Calculated properties

HSE06 ΔSCF on r2SCAN geometries predicts that an In atom (with a share of the trapped electrons; neighbours O at 2.14, 2.29 and 2.37 Å; H at 2.16 Å; nearest metal In at 2.96 Å; 1.62 Å from the defect) at an O vacancy holding one H (charge -1; as H on metal; the missing O was bonded to 3 In; nearest metals In at 1.6 Å, In at 2.1 Å, In at 2.2 Å, Ga at 2.9 Å and Ga at 3.5 Å) in amorphous InGaZnO₄ quenched at 3 K/ps (remark: not checked against measurements; a learned potential made the glass; metals trap two of the electrons, and in HSE06 such forms are almost never as stable as charge +1; without the cell's charged background, about 0.2 eV higher per unit of positive charge) has an In 3d core-level shift (CLS) from the mean In binding energy in the pristine film of -0.39 eV.
HSE06 ΔSCF on r2SCAN geometries predicts that an In atom (neighbours O at 2.12, 2.17, 2.19 and 2.22 Å; H at 1.83 Å; nearest metal In at 3.13 Å; 1.83 Å from the defect) at an O vacancy holding one H (charge +1; as H on metal; the missing O was bonded to 3 In; nearest metals In at 2.1 Å, In at 2.3 Å, In at 3.1 Å, In at 3.7 Å and In at 3.9 Å) in amorphous In₂O₃ (remark: not checked against measurements; a learned potential made the glass; includes a lasting rearrangement of the glass; without the cell's charged background, about 0.2 eV higher per unit of positive charge) has an In 3d core-level shift (CLS) from the mean In binding energy in the pristine film of 0.59 eV.
HSE06 ΔSCF on r2SCAN geometries gives an In atom (neighbours O at 2.07, 2.11, 2.11 and 2.16 Å; nearest metal Zn at 3.16 Å; 2.31 Å from the defect) at an O vacancy (charge +2; the missing O was bonded to 3 In and 1 Ga; nearest metals Ga at 2.2 Å, In at 2.3 Å, In at 2.4 Å, In at 2.5 Å and Zn at 3.2 Å) in a-InGaZnO (In:Ga:Zn = 3:1:2) (remark: not checked against measurements; a learned potential made the glass; without the cell's charged background, about 0.2 eV higher per unit of positive charge) an In 3d core-level shift (CLS) from the mean In binding energy in the pristine film of 0.75 eV.
r2SCAN ΔSCF gives an In atom (with a share of the trapped electrons; neighbours O at 2.07, 2.17 and 2.32 Å; nearest metal Zn at 2.65 Å; 2.45 Å from the defect) at interstitial H (charge -1; as a hydroxyl; nearest metals In at 2.4 Å, In at 2.5 Å, In at 2.6 Å, In at 2.9 Å and In at 3.1 Å) in a-InGaZnO (In:Ga:Zn = 10:1:1) (remark: not checked against measurements; a learned potential made the glass; it may ionize in a larger cell; metals trap two of the electrons, and in HSE06 such forms are almost never as stable as charge +1; without the cell's charged background, about 0.2 eV higher per unit of positive charge) an In 3d core-level shift (CLS) from the mean In binding energy in the pristine film of -0.46 eV.
r2SCAN ΔSCF gives an In atom (neighbours O at 2.06, 2.10, 2.11, 2.14 and 2.17 Å; nearest metal Zn at 3.03 Å; 2.34 Å from the defect) at an O vacancy (charge +2; the missing O was bonded to 4 In; nearest metals In at 2.3 Å, In at 2.3 Å, In at 2.3 Å, In at 2.5 Å and In at 3.3 Å) in amorphous In-Zn oxide (In:Zn = 1:1) (remark: not checked against measurements; a learned potential made the glass; the structure isn't a minimum in HSE06; includes a lasting rearrangement of the glass; without the cell's charged background, about 0.2 eV higher per unit of positive charge) an In 3d core-level shift (CLS) from the mean In binding energy in the pristine film of -0.25 eV.